Simulation summary

Q: What does band alignment (HSE06, as a correction to r²SCAN) give for a (110) slab of cubic pyrochlore Sc$_{2}$Ge$_{2}$O$_{7}$ (against: GaAs)?
A: The barrier for electrons from GaAs by HSE06 is 1.62 eV, the barrier for holes from GaAs by HSE06 is 2.63 eV and the limiting barrier from GaAs by HSE06 at the most stable face is 1.62 eV.

Q: What does DFT (r2SCAN) give for Mn$_{10}$Si$_{9}$BN$_{20}$ [I$\bar{4}$, No. 82]?
A: The volume is 10 Å³/atom.

Task: estimate the hybrid DFT (HSE06) result for BAs$_{3}$N [P$\bar{3}$, No. 147].
Answer: calculated band gap 0.0 eV

Q: What does r²SCAN+U give for Pb$_{2}$ZnNi$_{3}$O$_{6}$ [P4/nmm, No. 129]?
A: The formation energy is -1.3 eV/atom.

Task: estimate the DFT (r2SCAN) result for Mo$_{5}$Ge$_{3}$ [I4/mcm, No. 140].
Answer: magnetic moment 0.0 μB/atom

Q: What does DFT (r2SCAN) give for Rb$_{2}$LiGdH$_{6}$ [Fm$\bar{3}$m, No. 225]?
A: The volume is 17 Å³/atom.

Q: What does DFT (r2SCAN) give for the (201) surface of Nb2Fe2CoSi [Cmcm]?
A: The surface energy is 2.7 J/m2.

Task: estimate the DFT (r2SCAN) result for the neutral Pt vacancy (VPt) in ThPt$_{3}$Al$_{2}$ [P6/mmm, No. 191] (Pt-rich growth conditions).
Answer: formation energy 2.3 eV

Q: What does DFT (r2SCAN) give for AgInSnSe2S2 [Imma]?
A: The density is 5.51 g/cm³, the energy above competing phases is 1 meV/atom and the cohesive energy is 3.31 eV/atom.

Task: estimate the r²SCAN+U result for double perovskite Ba2CoMoO6.
Answer: density 6.56 g/cm³ and energy above competing phases -36 meV/atom

Q: What does r²SCAN, against HSE06's band edges give for interstitial H in Cu3Cd2Al3Te6Se2 [P2]?
A: The defect's donor level, below the conduction-band bottom is 0.93 eV, the defect's acceptor level, above the valence-band top is 0.77 eV, the defect's deepest level, from the nearer band edge is 0.77 eV and the formation energy of interstitial H⁺ at the valence-band top is 0.98 eV.

Q: What does DD-r²SCANH with spin-orbit coupling give for K$_{2}$Zn$_{3}$H$_{8}$ [Pc, No. 7]?
A: The excess of the least direct gap over the band gap by DD-r2SCANH is 0.23 eV.

Q: What does DFT (r2SCAN) give for HgSb$_{2}$O$_{6}$ [P$\bar{3}$1m, No. 162]?
A: The bulk modulus is 123 GPa.

Q: What does DFT (r2SCAN) give for a (01$\bar{1}$2) slab of BaMnO$_{2}$ [P3$_{1}$21, No. 152]?
A: The surface energy is 0.9 J/m2.

Q: What does r²SCAN+rVV10 give for ordered In$_{0.25}$Al$_{0.75}$S [P6$_{3}$/mmc, No. 194]?
A: The volume is 23 Å³/atom.

Task: estimate the G₀W₀@r²SCAN result for Al$_{4}$CO$_{4}$ [Cmc2$_{1}$, No. 36].
Answer: calculated band gap by G0W0 6.27 eV